At the DFT (LDA) level, Ta2Nb3V in R-3m (remark: doubtful: it includes the strain energy of another functional's geometry) shows a ΔH<sub>mix</sub> relative to TaV<sub>2</sub> (Fd-3m) and TaNb<sub>2</sub> (Fd-3m) of 21.23 meV/atom.